(001)-oriented orthorhombic Zr6NbRh5 surface (space group Immm), slab thickness = 6.9 Å / HISS / density of states within about 0.2 eV of the Fermi level 0.618 states/eV per atom
(11-20)-oriented trigonal PdAuCuSn2 surface (space group P3m1), slab thickness = 6.6 Å / hybrid DFT (HSE06) (remark: doubtful) / density of states within about 0.2 eV of the Fermi level 0.406 states/eV per atom
V2Pt (space group Fmmm) / hybrid DFT (HSE06) / density of states within about 0.2 eV of the Fermi level 0.843 states/eV per atom / mean Fermi velocity 4.115 10⁵ m/s
Zr3TaN2 (space group Cmcm), (100) surface, 11.4 Å film / DFT (r2SCAN) / density of states within about 0.2 eV of the Fermi level 0.635 states/eV per atom
Ba2CaBiO6 (space group R-3), (11-20) surface, 6.1 Å film / hybrid DFT (HSE06) / density of states within about 0.2 eV of the Fermi level 0.606 states/eV per atom
NpPd2Ge2 (space group I4/mmm) / mBEEF / density of states within about 0.2 eV of the Fermi level 1.177 states/eV per atom / spin polarisation near the Fermi level 37.76 % / largest spin moment on one atom 3.847 μB
trigonal Nb3S4 (space group P-3m1), freestanding sheet, 2-layer / HSE03 / density of states within about 0.2 eV of the Fermi level 0.264 states/eV per atom
(001)-oriented tetragonal Hf4TiN4 surface (space group I4/m), slab thickness = 4.5 Å / WC / density of states within about 0.2 eV of the Fermi level 0.395 states/eV per atom
TaFeSi (space group Pnma), (100) surface, 12.2 Å film / DFT (r2SCAN) (remark: doubtful) / density of states within about 0.2 eV of the Fermi level 0.532 states/eV per atom / spin polarisation near the Fermi level -0.07 % / largest spin moment on one atom 2.693 μB
Ca2Au2AsSb (space group P3m1) / DFT (PBEsol) / density of states within about 0.2 eV of the Fermi level 0.068 states/eV per atom / shear modulus (Hill average) 30.19 GPa / Young's modulus (Hill average) 77.08 GPa / elastic constant C11 145.3 GPa / elastic constant C12 82.12 GPa / elastic constant C13 33.01 GPa
tetragonal BaRhGe3 (space group I4mm) / r2SCAN+D3(BJ)-ATM / density of states within about 0.2 eV of the Fermi level 0.370 states/eV per atom
(110)-oriented tetragonal VIr8 surface (space group I4/mmm), slab thickness = 11.4 Å / DFT (PBEsol) / density of states within about 0.2 eV of the Fermi level 1.102 states/eV per atom
TaNi3, thin film exposing the (0001) face, ca. 13 Å thick / HSE12 / density of states within about 0.2 eV of the Fermi level 0.273 states/eV per atom
HfTiNbSn, (110) film, about 12 Å thick, with Pb for the outermost Sn / DFT (PBEsol) / density of states within about 0.2 eV of the Fermi level 1.001 states/eV per atom
Nb6Cu7 (space group R-3m), (10-11) surface, 4.2 Å film / HISS / density of states within about 0.2 eV of the Fermi level 0.524 states/eV per atom
CaCoNiGe2 (space group I-4m2), (100) surface, 7.9 Å film / r2SCAN+rVV10 / density of states within about 0.2 eV of the Fermi level 0.518 states/eV per atom / spin polarisation near the Fermi level 5.37 % / largest spin moment on one atom 1.396 μB
(110)-oriented tetragonal Fe3Pt2Ni5 surface (space group P4/mmm), slab thickness = 5.5 Å / hybrid DFT (HSE06) / density of states within about 0.2 eV of the Fermi level 0.297 states/eV per atom / spin polarisation near the Fermi level -2.88 % / largest spin moment on one atom 3.415 μB
(010)-oriented monoclinic CeRuSn surface (space group C2/m), slab thickness = 9.5 Å / hybrid DFT (HSE06) / density of states within about 0.2 eV of the Fermi level 0.361 states/eV per atom
trigonal MoRuIrO6 (space group P3m1) / DFT (PBEsol) / density of states within about 0.2 eV of the Fermi level 0.291 states/eV per atom / spin polarisation near the Fermi level -5.71 % / shear modulus (Hill average) 97.55 GPa / Young's modulus (Hill average) 264.5 GPa / elastic constant C11 436.1 GPa / elastic constant C12 268.2 GPa
Nb2Cu, (001) film, about 9 Å thick, with Cr for the outermost Nb / DFT (PBEsol) / density of states within about 0.2 eV of the Fermi level 0.981 states/eV per atom / spin polarisation near the Fermi level -23.97 % / largest spin moment on one atom 2.121 μB
tetragonal TiAgAl2 (space group P4mm) / DFT (r2SCAN) / density of states within about 0.2 eV of the Fermi level 0.503 states/eV per atom / mean Fermi velocity 4.141 10⁵ m/s
La3Bi2Se, thin film exposing the (10-10) face, ≈12-Å-thick layer, indices in the ordered crystal's lattice basis / optPBE-vdW / density of states within about 0.2 eV of the Fermi level 0.817 states/eV per atom
(001)-oriented tetragonal Fe4Al3 surface (space group I4/mmm), slab thickness = 9.8 Å / DFT-LDA / density of states within about 0.2 eV of the Fermi level 0.565 states/eV per atom / largest spin moment on one atom 2.358 μB
(11-20)-oriented rhombohedral Ge6SiC surface (space group R3m), slab thickness = 5.7 Å / DFT (PBEsol) / density of states within about 0.2 eV of the Fermi level 0.263 states/eV per atom
VW4Si3 (space group I4/mcm), (100) surface, 9.6 Å film / r2SCAN+SOC / density of states within about 0.2 eV of the Fermi level 0.639 states/eV per atom
(110)-oriented cubic IrRhZnGa surface (space group F-43m), slab thickness = 6.3 Å / DFT (PBEsol) / density of states within about 0.2 eV of the Fermi level 0.577 states/eV per atom
ZrVTe4 (space group P2/m) / r2SCAN+D3(BJ) (remark: doubtful) / density of states within about 0.2 eV of the Fermi level 0.371 states/eV per atom
(010)-oriented monoclinic La6NO5 surface (space group C2/m), slab thickness = 16.3 Å / hybrid DFT (HSE06) / density of states within about 0.2 eV of the Fermi level 0.463 states/eV per atom
ZrNb2N (space group P4/nmm), (100) surface, 8.2 Å film / DFT-LDA / density of states within about 0.2 eV of the Fermi level 0.880 states/eV per atom
rhombohedral Cr2GaC (chromium gallium carbide) (space group R3m), (11-20) surface, slab thickness = 5.6 Å / DFT (PBEsol) / density of states within about 0.2 eV of the Fermi level 0.820 states/eV per atom / spin polarisation near the Fermi level 35.37 %
(11-20)-oriented rhombohedral HfTi2C2 surface (space group R-3m), slab thickness = 9.4 Å / SOGGA / density of states within about 0.2 eV of the Fermi level 0.755 states/eV per atom
IrPdGe2 (space group Pmn21) / optB88-vdW / density of states within about 0.2 eV of the Fermi level 0.187 states/eV per atom